Computed values

| Crystal | Symmetry | System | Theory | Remark | Frequency of the lowest Γ-point optical mode (negative values denote imaginary frequencies) [cm-1] |
|---|---|---|---|---|---|
| VO2 | P63mc | - | rVV10 | - | -206.5 |
| FeIr7 | Fm-3m | - | HSE06 | not the ground state | 101.4 |
| Zn2Ba2AsSbF2 | P4mm | ε_[100] = -1%, uniaxial | PBEsol | doubtful: the smearing may have much effect on the result | 46.11 |
| CdYAsSe | R3m | - | PET-OMat-S (machine-learned potential) | - | 21.86 |